Compound	Space group	Functional	Magnetization M [μB per atom]
Hf2Cd2N (hafnium cadmium nitride)	P-3m1	DFT-r2SCAN	0.00
bismuth diselenide	C2/m	optB86b-vdW	0.00
Ni-Pt compound Ni4Pt	I4/m	DFT-r2SCAN	0.70
cupric telluride	P3m1	r2SCAN+rVV10	0.00
double perovskite PtMgLa2O6	-	r2SCAN+rVV10	0.00
Tl2TiO5 (thallium titanium oxide)	Pnma	HSE06+D3	0.00
Mg4SnAs4	Pnma	r2SCAN+rVV10	0.00
Ru-Be compound RuBe2	P-62m	DFT-r2SCAN	0.00
Rb2Zn2O3 (rubidium zinc oxide)	P21/c	DFT-HSE06	0.00
CsAgTe (cesium silver telluride)	P213	DFT-r2SCAN	0.00
Ni3ZnC	Pm-3m	r2SCAN+rVV10	0.00
Ca2MgMoO6 (calcium magnesium molybdenum oxide)	P21/c	DFT-PBEsol	0.00
NaCdP (sodium cadmium phosphide)	Pnma	DFT-r2SCAN	0.00
Li2MgZr2N4	R-3m	DFT-r2SCAN	0.00
ordered Ba0.5Sr1.5InO3Cl	Pm	r2SCAN+rVV10	0.00
2H-TaNaS2	-	DFT-r2SCAN	0.00
barium metaniobate	Pbcn	DFT-HSE06	0.00
SrCu2O4 (strontium copper oxide)	P4/mnc	r2SCAN+U	0.00
Co3Ni2Pt4	C2/m	DFT-r2SCAN	1.00
Al2ZnMgGeTe3	Pmm2	DFT-HSE06	0.00
ScTaC (scandium tantalum carbide)	Imma	DFT-r2SCAN	0.00
Ca6SnO8 (calcium tin oxide)	Fm-3m	DFT-r2SCAN	0.00
NbWSi (niobium tungsten silicide)	P-62m	DFT-r2SCAN	0.00
Li-Rh-Al compound LiRhAl2	R-3m	DFT-r2SCAN	0.00